Computed values

gaseous SbO, name: antimony monoxide by binary-encounter-Bethe (BEB) theory on Hartree-Fock orbitals with an ωB97M-V threshold (remark: not checked against measurements) -> total electron-impact ionization cross section at 10 eV 0.342 Å², total electron-impact ionization cross section at 12 eV 0.865 Å², total electron-impact ionization cross section at 15 eV 1.67 Å², total electron-impact ionization cross section at 20 eV 2.91 Å², total electron-impact ionization cross section at 30 eV 4.50 Å², total electron-impact ionization cross section at 50 eV 5.53 Å²